DFT results

formula & space group & case & functional & electronic DOS in a window of about ±0.4 eV centered on the Fermi energy [states/eV per atom] \\
\hline
Si$_{6}$C$_{5}$Ge & Pm & B on the C site (site 3 of 5), 1 out of 10 & r2SCAN+SOC & 0.038 \\